crystal; symmetry; case; functional; remark; ΔE_sub [eV]
BaSiP2O8; C2/m, no. 12; Mo(Si) center, 1 of 4 replaced; vdW-DF2; doubtful: it includes the strain energy of another functional's geometry; 2.13
L10 NiFe; P4/mmm; Al substituting for Fe, 1 in 16; r²SCAN; -; -0.84
MnAu3Cu4; Pmma, no. 51; Fe(Mn) center, 1 of 4 replaced; GGA-PBEsol; -; 0.39
TiWCo3Al3; P-4m2, no. 115; Cr(W) center, 1 of 4 replaced; GGA-PBEsol; -; -0.04
GaS; R-3m; Cu substituting for Ga, 1 in 14; rVV10; -; 1.42
Mg5PdZn2; Fmmm, no. 69; Cu(Pd) center, 1 of 4 replaced; r²SCAN; -; 1.48
TiAu8; I4/mmm, no. 139; Pd(Au) center (next to 11 Au and 1 Ti), 1 of 24 replaced; PET-OMat-S (machine-learned potential); -; -0.43
Pt5S3Se5Te2; P3m1, no. 156; As(S) center (site 3 of 3), 1 of 9 replaced; SevenNet-l3i5 (machine-learned potential); doubtful: it includes the strain energy of another functional's geometry; -0.08
Co3Al2Si; P4/mmm; Ga substituting for Al, 1 in 8; r²SCAN; -; 0.75
orthorhombic MnAl6; -; Ge(Mn) center, 1 of 6 replaced; GGA-PBEsol; -; 2.75
fluorite-type PtSn2; -; Ru(Pt) center, 1 of 8 replaced; GGA-PBEsol; doubtful; 0.83
Cd2HgS2Se; Cmc21, no. 36; Al(Hg) center, 1 of 6 replaced; HSE; doubtful: it includes the strain energy of another functional's geometry; -0.89
In2Si2O7; Fd-3m; Pt substituting for In, 1 in 8; r²SCAN; -; 4.59
HfSe3; P21/m, no. 11; Mg(Hf) center, 1 of 8 replaced; MS0; doubtful: it includes the strain energy of another functional's geometry; 3.26
VNi5In; P4/mmm, no. 123; Mn(Ni) center (10-fold site), 1 of 20 replaced; SevenNet-0 (machine-learned potential); -; 0.24
CaV2O6; C2/m, no. 12; C(O) center (site 3 of 3), 1 of 18 replaced; SCAN; doubtful: it includes the strain energy of another functional's geometry; 8.39